First-principles data

crystal & symmetry & method & result \\
\hline
calcium platinum silicide Ca2PtSi3 & P6/mmm & DFT-r2SCAN & platinum electric field gradient (Vzz) 49.5 ×10²¹ V/m²; asymmetry parameter η of the Pt EFG tensor 0.00 \\
rubidium cadmium neptunium sulfide Rb2CdNp3S8 & Cm & r2SCAN+rVV10 & cadmium electric field gradient (Vzz) 5.27 ×10²¹ V/m²; asymmetry parameter η of the Cd EFG tensor 0.73 \\
NiIrSn2 intermetallic & P-3m1 & DFT-r2SCAN & iridium electric field gradient (Vzz) -28.6 ×10²¹ V/m²; asymmetry parameter η of the Ir EFG tensor 0.00 \\
rubidium mercury manganese bromide Rb2HgMnBr6 & C2/m & r2SCAN+U+rVV10 & mercury electric field gradient (Vzz) 13.3 ×10²¹ V/m²; asymmetry parameter η of the Hg EFG tensor 0.20 \\
Ba3Pt2Bi4 intermetallic & C2/m & r2SCAN+rVV10 & platinum electric field gradient (Vzz) -18.9 ×10²¹ V/m²; asymmetry parameter η of the Pt EFG tensor 0.86 \\
RhPtGa3 & Immm & DFT-r2SCAN & platinum electric field gradient (Vzz) 15.8 ×10²¹ V/m²; asymmetry parameter η of the Pt EFG tensor 0.21 \\
IrPdPt2 intermetallic & P4/mmm & DFT-r2SCAN & iridium electric field gradient (Vzz) 0.95 ×10²¹ V/m²; asymmetry parameter η of the Ir EFG tensor 0.00; Ir quadrupolar coupling magnitude 18.7 MHz; highest Ir NQR frequency 9.35 MHz \\
Hg(AsF6)Cl & C2 & DFT-r2SCAN & mercury electric field gradient (Vzz) -30.9 ×10²¹ V/m²; asymmetry parameter η of the Hg EFG tensor 0.29; Hg quadrupolar coupling magnitude 289 MHz; highest Hg NQR frequency 147 MHz \\
ZrNi2Ir intermetallic & P4/mmm & DFT-r2SCAN & iridium electric field gradient (Vzz) -13.7 ×10²¹ V/m²; asymmetry parameter η of the Ir EFG tensor 0.00; Ir quadrupolar coupling magnitude 271 MHz; highest Ir NQR frequency 135 MHz \\
BaAu2SnBi intermetallic & P2_1/m & r2SCAN+rVV10 & tin electric field gradient (Vzz) -1.19 ×10²¹ V/m² \\
La2NiIrB2N2 & P-4m2 & DFT-r2SCAN & iridium electric field gradient (Vzz) 35.9 ×10²¹ V/m²; asymmetry parameter η of the Ir EFG tensor 0.00; Ir quadrupolar coupling magnitude 709 MHz; highest Ir NQR frequency 354 MHz \\
Mg5IrPd4 intermetallic & P4/mmm & DFT-r2SCAN & iridium electric field gradient (Vzz) 7.32 ×10²¹ V/m²; asymmetry parameter η of the Ir EFG tensor 0.00; Ir quadrupolar coupling magnitude 145 MHz; highest Ir NQR frequency 72.3 MHz \\
silver gold fluoride Ag2Au3F6 & R-3c & DFT-r2SCAN & gold electric field gradient (Vzz) -9.10 ×10²¹ V/m²; asymmetry parameter η of the Au EFG tensor 0.02; Au quadrupolar coupling magnitude 120 MHz; highest Au NQR frequency 60.2 MHz \\
LaAu2ZnGa2 & P-3m1 & DFT-r2SCAN & gold electric field gradient (Vzz) 7.21 ×10²¹ V/m²; asymmetry parameter η of the Au EFG tensor 0.00 \\
MgAuZn2 intermetallic & I-4m2 & DFT-r2SCAN & gold electric field gradient (Vzz) -4.73 ×10²¹ V/m²; asymmetry parameter η of the Au EFG tensor 0.00 \\
Nb14MoIr & P4/mmm & DFT-r2SCAN & iridium electric field gradient (Vzz) 0.37 ×10²¹ V/m²; asymmetry parameter η of the Ir EFG tensor 0.00; Ir quadrupolar coupling magnitude 7.23 MHz; highest Ir NQR frequency 3.62 MHz \\